Compound  Space group  System  Functional  Enthalpy of formation [eV atom⁻¹]  experimental value
Rb2 Se3 Zr1  #36  -  DFT (PBE)  -1.37  -
Co1 Mn1 S2  #33  -  r²SCAN+rVV10  -0.78  -
B6 Zr1  #221  -  DFT (r2SCAN)  -0.07  -
Ag1 Cl2 Cu1  #156  -  r²SCAN+rVV10  -0.59  -
Na1 O2 Tl1  #166  -  DFT (r2SCAN)  -1.21  -
Lu3NiOs5  P-3m1  -  DFT (PBE)  -0.35  -
I1 K1 O4  #88  -  DFT (r2SCAN)  -0.79  formation enthalpy = -461 kJ/mol (298 K)
CrV2O3  P4/mmm  no spin  DFT (PBE)  -1.78  -
A15 Mo₃Os  #223  -  DFT (PBE)  0.01  -
Br3 I9 La4  #1  -  r²SCAN+rVV10  -1.88  -
rock-salt LaTe  Fm-3m  -  r²SCAN+rVV10  -1.84  formation enthalpy = -279.2 kJ/mol (298 K, Knudsen effusion mass spectrometry)
CoMnFeO3F  Pnma  -  r²SCAN+U  -1.83  -